Calculated properties

## CuK$_4$RbAs$_2$ in R-3m
AM05 results
remark: doubtful: it includes the strain energy of another functional's geometry
ΔH$_f$: -0.3 eV/atom

## InHf$_2$Te$_4$ in P2/m
SG4 results
remark: doubtful: it includes the strain energy of another functional's geometry
ΔH$_f$: -0.6 eV/atom

## Ni8GaGe2 in Immm
PBEsol results
frequency of the lowest Γ-point optical mode (negative values denote imaginary frequencies): 92.05 cm⁻¹

## Al3Mo2Cu in P4/mmm
PET-OMat-S (machine-learned potential) results
frequency of the lowest Γ-point optical mode (negative values denote imaginary frequencies): 81.11 cm⁻¹

## MgSc3O in Cmmm
PBEsol results
DOS within ~0.2 eV of E$_F$: 0.630 states/eV per atom
structural energy difference relative to the Pm-3m form: 15.21 meV atom⁻¹

## MgZnSeTe in R3m
AM05 results
hole effective mass m$_h$* harmonically averaged over directions: 0.329 mₑ
polycrystalline shear modulus in the Voigt-Reuss-Hill approximation: 16.37 GPa
Hill-averaged Young's modulus: 43.83 GPa
elastic stiffness coefficient c$_{11}$: 69.21 GPa
elastic stiffness coefficient c$_{12}$: 32.26 GPa

## NaB$_6$C in Amm2, +3% biaxial strain parallel to (001)
r2SCAN results
volume per atom: 8 Å3/atom

## TiMoTaSe6 in P3m1
r2SCAN results
DOS within ~0.2 eV of E$_F$: 0.447 states/eV per atom